[r2SCAN+rVV10] monolayer Ga2Se3 in the α-In2Se3 structure, uniform polarization reversal at fixed lattice, starting with the fourfold metal below and sixfold above, s is the path length over all atoms (remark: not checked against measurements): energy relative to the start at s = 2.31 Å = 39.9 meV per 5-atom cell, energy relative to the start at s = 2.58 Å = 35.3 meV per 5-atom cell